First-principles data

With r2SCAN-D4//ωB97X-D3(BJ), we obtain for the gas-phase ligand-exchange reaction Ta(C2H5)(CH3)3Cl + Zn(C2H5)2 → Ta(C2H5)2(CH3)3 + Zn(C2H5)Cl (remark: not checked against measurements) a reaction enthalpy at 298 K of 26.6 kJ/mol. With PBE0-D3(BJ)//ωB97X-D3(BJ), we obtain for the gas-phase reaction MoH2Cp2 + Si(OH)3(Si(OH)3) → MoH(Si(OH)3)Cp2 + SiH(OH)3 (second reactant: a molecular model of an oxygen vacancy, which is an Si-Si bond; surface modeled: silica) (remark: not checked against measurements) a reaction enthalpy at 298 K of -49.7 kJ/mol.